Computed values

Formula & Case & Theory & Remark & Result \\
\hline
amorphous Ga-Zn oxide (Ga:Zn = 1:5) & Zn atom (bonded to 4 O; 3.07 Å from the defect) at interstitial H (charge -1; as a hydroxyl; nearest metals Ga at 2.2 Å, Ga at 2.5 Å, Zn at 2.6 Å, Zn at 2.6 Å and Zn at 2.9 Å) & HSE06 on r2SCAN geometries & such values missed their lab check; a learned potential made the glass; it may ionize in a larger cell; metals trap two of the electrons, and in HSE06 such forms are almost never as stable as charge +1 & ⁶⁷Zn quadrupolar coupling constant C_Q 33.6 MHz \\
amorphous In-Ga-Zn oxide (In:Ga:Zn = 3:2:1) & Zn atom (bonded to 5 O at 1.89 to 2.48 Å), defect-free, quenched sample 8 & HSE06 on r2SCAN geometries & such values missed their lab check; a learned potential made the glass & ⁶⁷Zn quadrupolar coupling constant C_Q -34.4 MHz \\
amorphous In-Ga-Zn-O (In:Ga:Zn = 2:1:3) & Zn atom (bonded to 4 O; 3.78 Å from the defect) at an O vacancy holding one H (charge -1; as H on metal; the missing O was bonded to 2 In, 1 Ga and 1 Zn; nearest metals In at 2.0 Å, In at 2.2 Å, Zn at 2.5 Å, Ga at 3.0 Å and Zn at 3.1 Å) & DFT-r2SCAN & such values missed their lab check; a learned potential made the glass; metals trap two of the electrons, and in HSE06 such forms are almost never as stable as charge +1 & ⁶⁷Zn quadrupolar coupling constant C_Q 19.5 MHz; asymmetry parameter η of the electric field gradient tensor 0.81 \\
amorphous In-Ga-Zn oxide (In:Ga:Zn = 5:1:6) & Zn atom (bonded to 4 O; 2.43 Å from the defect) at interstitial H (charge -1; as a hydroxyl; nearest metals Zn at 2.4 Å, Zn at 2.4 Å, In at 2.6 Å, In at 2.7 Å and Ga at 3.1 Å) & DFT-r2SCAN & such values missed their lab check; a learned potential made the glass; it may ionize in a larger cell; metals trap two of the electrons, and in HSE06 such forms are almost never as stable as charge +1 & ⁶⁷Zn quadrupolar coupling constant C_Q -16.3 MHz; asymmetry parameter η of the electric field gradient tensor 0.30 \\
amorphous In-Ga-Zn oxide (In:Ga:Zn = 1:4:1) & Zn atom (bonded to 4 O and 1 H; to 5 O without the defect; 1.84 Å from the defect) at interstitial H (charge -1; as H on metal; nearest metals Ga at 1.7 Å, Zn at 1.8 Å, Ga at 2.8 Å, Ga at 3.0 Å and Ga at 3.1 Å) & LAK on r2SCAN geometries & such values missed their lab check; a learned potential made the glass; usually not the lowest form at this charge & ⁶⁷Zn quadrupolar coupling constant C_Q -26.9 MHz \\
a-InZnO (In:Zn = 1:3) & Zn atom (bonded to 4 O; 3.55 Å from the defect) at an O vacancy (charge 0; the missing O was bonded to 4 Zn; nearest metals Zn at 1.6 Å, Zn at 1.8 Å, Zn at 1.9 Å, Zn at 2.1 Å and Zn at 3.5 Å) & HSE06 on r2SCAN geometries & such values missed their lab check; a learned potential made the glass & ⁶⁷Zn quadrupolar coupling constant C_Q -16.6 MHz \\
amorphous In-Ga-Zn-O (In:Ga:Zn = 2:1:2) & Zn atom (bonded to 5 O; 3.84 Å from the defect) at an O vacancy holding one H (charge +1; as H on metal; the missing O was bonded to 1 In, 1 Ga and 1 Zn; nearest metals Ga at 1.9 Å, Zn at 2.2 Å, Zn at 2.7 Å, In at 3.0 Å and Ga at 3.7 Å) & DFT-r2SCAN & such values missed their lab check; a learned potential made the glass; the sign means little, as η is near 1 & ⁶⁷Zn quadrupolar coupling constant C_Q -12.8 MHz; asymmetry parameter η of the electric field gradient tensor 1 \\
a-InZnO (In:Zn = 1:1) & Zn atom (bonded to 4 O; 3.39 Å from the defect) at an O vacancy with one H 3.6 Å away (charge -1; as H on metal; the missing O was bonded to 1 In and 3 Zn; the metals nearest to the vacant site are In at 2.0 Å, Zn at 2.1 Å, In at 2.4 Å, In at 2.6 Å and Zn at 3.1 Å) & DFT-r2SCAN & such values missed their lab check; a learned potential made the glass; it may ionize in a larger cell; metals trap two of the electrons, and in HSE06 such forms are almost never as stable as charge +1 & ⁶⁷Zn quadrupolar coupling constant C_Q -25.3 MHz; asymmetry parameter η of the electric field gradient tensor 0.31 \\